rhombohedral NaRhS2 (space group R3m) by DFT (r2SCAN) → net magnetic moment 0.00 μB/atom